First-principles data

Calculations on orthorhombic NiSi (nickel monosilicide) in #62 (MnP-type cell with c > a > b, balanced biaxial tensile strain in (001), normal direction unconstrained) with DFT-r2SCAN yield a strain energy (at 10% biaxial strain) of 155.5 meV/atom, a strain energy (at 11.2% biaxial strain) of 181.5 meV/atom, a strain energy (at 11.7% biaxial strain) of 193.6 meV/atom, a strain energy (at 12% biaxial strain) of 200.9 meV/atom, a strain energy (at 12.5% biaxial strain) of 212.1 meV/atom and a strain energy (at 13% biaxial strain) of 222.7 meV/atom.
With DFT-PBEsol, we obtain for Cd-doped, O-deficient tetragonal ZrO2 (P42/nmc) with Cd on 9.38% of cation sites and compensating vacancies on 4.69% of O sites (fully relaxed Zr29Cd3O61 supercell, one special quasi-random structure) (remark: not checked against measurements; the tetragonal cell is distorted, and is tetragonal only on average) a mean optical permittivity of 5.48.
Calculations on the reaction Hf(NMe2)4 → HfC8H24N4(H)* (in which the surface's O-H bond parts, with what it took from the surface in brackets; Hf(NMe2)4 = tetrakis(dimethylamido)hafnium) at a full inhibitor layer of iodoethane (bound by EtI → C2H5* + I*; 1.7 per nm²), less one molecule per cell, on amorphous HfO2 film surface with an areal OH density of 6.7/nm² (surface cell area 1.19 nm²) with rev-vdW-DF2//r²SCAN+rVV10 (remark: not checked against measurements; one patch of a glass that a learned potential made) yield a reaction energy (from the separated reactants to the adsorbed products) of -2.00 eV.
With rev-vdW-DF2, we obtain for SiF2CH3* → CH3* + SiF2* on Ir(111) a C-Si distance in the transition state (breaking bond) of 2.01 Å, a magnitude of the transition state's imaginary frequency (rigid slab) of 121 cm-1, a net Bader charge on the adsorbate in the transition state of 0.47 e and a zero-point correction to the forward barrier of -0.04 eV.
With a mean-field microkinetic model on RPBE//rev-vdW-DF2 (worse than guessing on published processes), we obtain for the thermal MoSi2 ALD cycle MoF6/purge/SiH4/purge on Si-terminated hex-MoSi2(10-11) (doses: 10 Pa for 2 s then 100 Pa for 10 s, with 5 s purges) (remark: this model missed its lab check; some by-products' volatility is assumed; saturation is unsure, as dense layers rebuild the surface; self-limited growth, off the film's composition; the amount may depend on the film's assumed reach) a net Mo growth per cycle (300 °C) of 2.0 atoms/nm² and a net Si growth per cycle (300 °C) of 1.1 atoms/nm².
With r²SCAN+rVV10//rev-vdW-DF2, we obtain for SiFN(CH3)2* → N(CH3)2* + SiF* on Si-terminated CoSi2(111) (remark: the same calculation in rev-vdW-DF2 missed its lab check) an activation barrier from the adsorbed reactant of 0.43 eV.
Calculations on the reaction Rh(hfac)* + H* → Rh* + Hhfac* on Rh(111) (Hhfac: hexafluoroacetylacetone (enol), hfac: hexafluoroacetylacetonate) with harmonic transition-state theory on r²SCAN+rVV10//rev-vdW-DF2 (remark: the same calculation in rev-vdW-DF2 missed its lab check on barriers; the saddle is only one stage's, and another may be higher; DFT didn't follow the whole path; the slab's lower magnetic state isn't used) yield a log10 of the forward rate constant in s⁻¹ (200 °C, per site at unit coverages) of 2.4, a log10 of the forward rate constant in s⁻¹ (300 °C, per site at unit coverages) of 4.2, a log10 of the forward rate constant in s⁻¹ (400 °C, per site at unit coverages) of 5.5 and a log10 of the backward rate constant in s⁻¹ (300 °C, per site at unit coverages) of 7.5.
Calculations on Ga/F co-substituted polar orthorhombic ZrO2, Ga at 6.25% of the cation sublattice and F at 3.12% of the anion sublattice (stress-free cell, one SQS of composition Zr30Ga2O62F2, uniform +P to -P reversal, polar ↔ spacer layers) with DFT (LDA) (remark: the same calculation in r2SCAN+rVV10 missed its lab check; real films switch at far lower fields) yield an intrinsic coercive field from the path's steepest slope (forward) of 9.1 MV/cm and an intrinsic coercive field from the path's steepest slope (backward) of 5.4 MV/cm.
Calculations on the gas-phase reaction GeCl2(NH3) → GeCl2 + NH3 with a collision-limit estimate on ωB97M-V//PBE0-D3(BJ) (remark: not checked against measurements) yield a log10 of an upper bound on the high-pressure rate constant in s⁻¹ (200 °C) of 7.8, a log10 of an upper bound on the high-pressure rate constant in s⁻¹ (300 °C) of 9.3 and a log10 of an upper bound on the high-pressure rate constant in s⁻¹ (400 °C) of 10.4.
With transition-state theory on RPBE, we obtain for a single Mo adatom on two layers of pseudomorphic Ru on Cu(111) (remark: not checked against measurements; the adatom is partly embedded, or the surface buckles under it; probably depends on the cell's size; the added element's arrangement is assumed; the prefactor is assumed, and may be tenfold off) a rate per path of hopping in the easiest direction (25 °C) of 2.7e-07 s⁻¹, a rate per path of hopping in the easiest direction (100 °C) of 0.0027 s⁻¹, a rate per path of hopping in the easiest direction (250 °C) of 100 s⁻¹ and a rate per path of hopping in the easiest direction (400 °C) of 38000 s⁻¹.
Calculations on an aluminum-on-zirconium antisite in hexagonal Zr4Al3 in #191 (2e sublattice of Zr) with LAK + defect scattering theory (remark: not checked against measurements) yield a residual resistivity in the dilute limit (averaged over directions) of 20.5 μΩ cm per at.%.
Calculations on the reaction HCl(g) → HCl(surface, split or whole) on AlN(10-10), with one NH2 on each top Al and one H on each top N, after adsorbing 4.3 HCl per nm² (0.93 nm² cell) with RPBE//r²SCAN+rVV10 (remark: not checked against measurements) yield a mean reaction energy (from zero up to this coverage) of -0.82 eV and a mean reaction energy (from 2.2 per nm² up to this coverage) of -0.56 eV.
With rev-vdW-DF2//r²SCAN+rVV10, we obtain for the reaction [C2H3O2]* + Hf(NMe2)4 → NMe2* + [C2H3O2]Hf(NMe2)3 (Hf(NMe2)4 = tetrakis(dimethylamido)hafnium) at a full inhibitor layer of acetic acid (bound by AcOH + NH2* → C2H3O2* + NH3; 4.3 per nm²) on a-Si3N4 slab terminated by NH2 (4.3 nm⁻²) and NH (4.3 nm⁻²) (surface cell area 1.16 nm²) (remark: not checked against measurements; its edge-sharing tetrahedra may be unusually reactive; one patch of a glass that a learned potential made; the slab has a lower form) a reaction energy (from the separated reactants to the adsorbed products) of -1.08 eV and a reaction energy (from the separated reactants to the separated products) of -0.55 eV.
Calculations on O on N's site in a stack of monoclinic HfO2(010) between TiN(001) electrodes with 7.5 more O per nm² (4.4 Å inside the electrode from interface 1, at a site bonded to 6 Ti, 9.4×10¹³ per cm²) with LAK (remark: one site in one model) yield a Bader charge of the O atom of -1.44 e.
With DFT-PBEsol, we obtain for rutile TiO2 with 1 Ti replaced by La and 1 by P in a supercell of 8 formula units (lowest-energy configuration in the search, zero-stress geometry, symmetry P1, a ≤ b along the parent rutile axes) (remark: not checked against measurements; the rutile cell is partly reconstructed; undoped rutile TiO2 comes out much too soft; includes local shifts around the defects) a mean polar displacement of Ti along a of 0.022 Å, a mean polar displacement of Ti along b of 0.069 Å, a mean polar displacement of Ti along c of 0.077 Å and an ionic polarization from formal charges of 49.5 μC/cm².
Calculations on HF2⁻-induced Si–O scission of Si(NH2)3-OSiH3 (SiON cluster model) in water (3 additional explicit H₂O, etchant at 1 mol L⁻¹, associative reaction path) with r²SCAN-D4/SMD//B3LYP-D4 (remark: this method missed its lab check) yield a Gibbs energy of the reactant complex relative to the separated reactants (25 °C) of 13.6 kJ/mol, a Gibbs energy of the first transition state relative to the separated reactants (Si-F forms, 25 °C) of 25.0 kJ/mol, a Gibbs energy of the first intermediate relative to the separated reactants (adduct, 25 °C) of -38.5 kJ/mol, a Gibbs energy of the second transition state relative to the separated reactants (2 H transfers, 25 °C) of 20.8 kJ/mol, a Gibbs energy of the second intermediate relative to the separated reactants (adduct, 25 °C) of 23.0 kJ/mol and a Gibbs energy of the third transition state relative to the separated reactants (Si-O breaks and H transfer, 25 °C) of 43.0 kJ/mol.
Calculations on o-ZrO2 (Pca2₁, polar) ((101)-oriented film, 0% biaxial strain) with DFT (LDA) (remark: not checked against measurements) yield a lattice constant a of 5.213 Å, a lattice constant b of 5.016 Å and a lattice constant c of 5.031 Å.
Calculations on a Zn atom (neighbours O at 1.94, 1.95, 2.02 and 2.05 Å; H at 1.85 Å; nearest metal Zn at 2.75 Å; 1.85 Å from the defect) at interstitial H (charge 0; as H on metal; nearest metals Zn at 1.8 Å, Zn at 1.9 Å, Zn at 2.4 Å, In at 2.6 Å and In at 2.9 Å) in amorphous indium-zinc oxide (2:1 In:Zn) with HSE06 on r²SCAN geometries (remark: a learned potential made the glass; the structure isn't a minimum in HSE06; the isotropic part lacks core polarization; this form is never the stable one in HSE06) yield an isotropic ⁶⁷Zn hyperfine coupling of -53.2 MHz, a principal ⁶⁷Zn hyperfine value (smallest in size) of -44.4 MHz, a principal ⁶⁷Zn hyperfine value (middle in size) of -51.5 MHz and a principal ⁶⁷Zn hyperfine value (largest in size) of -63.6 MHz.
With ωB97M-V//ωB97X-D3(BJ), we obtain for gaseous AlCl2(NHtBu) (name: (tert-butylamido)dichloroaluminium) a change in the cation's energy on relaxing from the neutral's geometry of -0.54 eV.
With harmonic transition-state theory on rev-vdW-DF2, we obtain for CCHCO* → CHC* + CO* on Ni(111) (remark: this method missed its lab check on barriers) a log10 of the forward rate constant in s⁻¹ (200 °C) of 9.1, a log10 of the forward rate constant in s⁻¹ (300 °C) of 10.0, a log10 of the forward rate constant in s⁻¹ (400 °C) of 10.6 and a log10 of the backward rate constant in s⁻¹ (300 °C, per site at unit coverages) of 0.3.
Calculations on gaseous XeF4⁺ (doublet, cation of: xenon tetrafluoride) with ωB97X-D3(BJ) yield a Hirshfeld charge on the Xe atom of 1.26 e, a Hirshfeld charge on each F atom of -0.07 e, a Hirshfeld spin population on the Xe atom of 0.34 and a Hirshfeld spin population on each F atom of 0.17.
Calculations on gadolinium-doped Hf0.5Zr0.5O2 in the polar Pca2_1 phase, Gd on 6.25% of cation sites with compensating V_O on 1.56% of O sites ((001) thin film, in-plane biaxial strain +3%, one Hf15Zr15Gd2O63 quasirandom supercell, homogeneous ferroelectric switching with the path passing through the tetragonal polymorph) with DFT-PBEsol (remark: not checked against measurements; the tetragonal structure is no minimum here, so the path may pass by others) yield an energy of the reversed state relative to the start, with the dopants left in place of 16.2 meV per formula unit and a spontaneous polarization (half the charge switched along c) of 37.4 μC/cm².
Calculations on c-C5H5(a) → c-[CCHCHCHCH](a) + H(a) on Al3Ta(110) (Al-terminated) with optB88-vdW//rev-vdW-DF2 (remark: the same calculation in rev-vdW-DF2 missed its lab check) yield an activation barrier from the adsorbed reactant of 1.66 eV.
Calculations on the WSi2 film grown by thermal ALD from sequential W(CO)6 and SiH2I2 exposures, in that order, on Si-terminated tetragonal-phase WSi2(112) (doses: 10 Pa for 2 s then 100 Pa for 10 s, with 5 s purges) with a mean-field microkinetic model on optB88-vdW//rev-vdW-DF2 (worse than guessing on published processes) (remark: this model missed its lab check; growth from the precursor alone may be false; the model has no sink for the precursor's carbon, so any that stays limits growth; saturation is unsure, as dense layers rebuild the surface; no growth of WSi2, with solid SiC favoured; that may be false, as this functional puts deposition too far uphill) yield a net Si growth per cycle (100 °C) of 0.00 atoms/nm² and a net W growth per cycle (100 °C) of 0.00 atoms/nm².
With r²SCAN+rVV10//rev-vdW-DF2, we obtain for the surface reaction RuCl4* + Zn* ⟶ RuCl3* + ZnCl* on the Ru(0001) slab (remark: this method puts whole depositions too far uphill) a reaction energy (each species adsorbed separately) of 0.64 eV.
With r²SCAN+rVV10, we obtain for the reaction NH3(g) → NH2* + H* (dissociative adsorption) at two neighbouring atoms of a step's edge (bare Si and bare Si) on otherwise hydrogen-terminated 4H-SiC(000-1) surface with steps one bilayer high (2.62 nm² supercell) (remark: this method missed its lab check on barriers; a spin crossing wasn't calculated) an activation barrier (from the adsorbed state) of 0.01 eV and a reverse barrier of 2.35 eV.
Calculations on gaseous Co(CO)(NO) (name: carbonyl(nitrosyl)cobalt) with binary-encounter-Bethe (BEB) theory on Hartree-Fock orbitals with an ωB97M-V threshold (remark: not checked against measurements; its ionization threshold is unsure; Hartree-Fock's electronic state may differ from DFT's; spin-contaminated) yield an electron-impact ionization rate coefficient (Maxwellian electrons, kT = 2 eV) of 2.9e-16 m³/s, an electron-impact ionization rate coefficient (Maxwellian electrons, kT = 3 eV) of 1.7e-15 m³/s, an electron-impact ionization rate coefficient (Maxwellian electrons, kT = 5 eV) of 9.1e-15 m³/s and an electron-impact ionization rate coefficient (Maxwellian electrons, kT = 10 eV) of 4.6e-14 m³/s.
Calculations on [MoO(OH)2(H2O)3]⁺ dissolved in water (spin doublet, distorted octahedral coordination) with B3LYP-D4/C-PCM with no outer waters yield a O-H bond length of the most positive H of 0.974 Å, a zero-point energy of 273.8 kJ/mol and a coordination number of Mo of 6.
With B3LYP-D4/C-PCM, we obtain for the intermediate in the aqueous cleavage of the Si-Si bond of Si(SiH3)2(OH)-SiH3 (a cluster model of silicon) by NH3 (3 further explicit waters, etchant at 1 mol/L, direct path with no adduct; at this point: with the bond broken and a new group on the center) a Si-Si distance (bond to the leaving group) of 4.002 Å, a Si-N distance (new bond) of 1.853 Å and an angle between the new bond and the bond to the leaving group of 98 degrees.
Calculations on an O atom (bonded to 2 In and 1 Ga; to 3 In and 1 Ga without the defect; 3.46 Å from the defect) at interstitial H (charge +1; as a hydroxyl; nearest metals Zn at 2.6 Å, Zn at 2.6 Å, Zn at 2.7 Å, In at 2.9 Å and Ga at 3.1 Å) in amorphous InGaZnO4 quenched at 270 K/ps with DFT-r2SCAN (remark: not checked against measurements; a learned potential made the glass; without the cell's charged background, about 0.2 eV higher per unit of positive charge; with the core hole its sign may differ) yield an initial-state O 1s binding-energy shift (relative to its element's mean in the defect-free film) of 0.41 eV and an initial-state O 1s binding-energy shift (relative to the same atom without the defect) of 0.03 eV.
Calculations on the boron-nickel pair (B_Si–Ni_i) in diamond cubic silicon in #227 (charge-state-specific ground-state geometry) with DFT-HSE06 yield a transition level above valence band (0/-1) of 0.54 eV, a pressure coefficient of the transition level's height above the valence band (0/-1) of -17 meV/GPa and a pressure coefficient of the transition level's depth below the conduction band (0/-1) of -1 meV/GPa.
Calculations on the reaction O-[C3H9Si]* + Mo(NMe2)4 → O-Mo(NMe2)3* + [C3H9Si]NMe2 (Mo(NMe2)4 = tetrakis(dimethylamido)molybdenum) at a full inhibitor layer of (dimethylamino)trimethylsilane (bound by SiMe3(NMe2) + H* → SiC3H9* + C2H7N; 2.8 per nm²), less one molecule per cell, on amorphous SiO2 with 4.1 OH per nm² (1.45 nm² cell) with r²SCAN+rVV10 (remark: not checked against measurements; from a constrained structure, not a true saddle; one patch of a glass that a learned potential made; the slab has a lower form) yield a transition-state energy (relative to the separated reactants) of 1.47 eV and an activation barrier (from the adsorbed state) of 2.17 eV.